DFT results

Q: What does rev-vdW-DF2 give for Hf(NMe2)4 adsorbed on bare θ-TaN(0001), ending in Ta (coverage 1.12 per nm², intact) (remark: the same calculation in r2SCAN+rVV10 missed its lab check; the surface is metastable, as it has a lower form; at best metastable, as a reacted form is lower in r2SCAN+rVV10)?
A: The E_ads (negative for stable adsorption) is -3.48 eV.

Task: estimate the r²SCAN + T-matrix and Boltzmann transport result for a substitutional Sc impurity at the Si site (ScSi) in β-trisilicon tetranitride (P6_3/m) (charge -1, no free-carrier scattering, 1e20 defects/cm³) (remark: this method missed its lab check on dopants that give free carriers; the defect's scattering is probably a little low; this method makes the pure crystal's conductivity far too high).
Answer: average rate of phonon scattering by defects at 2 THz from bond-stiffness changes alone 1.4 ns⁻¹, average rate of phonon scattering by defects at 3 THz from bond-stiffness changes alone 19 ns⁻¹, average rate of phonon scattering by defects at 4 THz from bond-stiffness changes alone 39 ns⁻¹, average rate of phonon scattering by defects at 6 THz from bond-stiffness changes alone 210 ns⁻¹, average rate of phonon scattering by defects at 8 THz from bond-stiffness changes alone 170 ns⁻¹ and average rate of phonon scattering by defects at 12 THz from bond-stiffness changes alone 110 ns⁻¹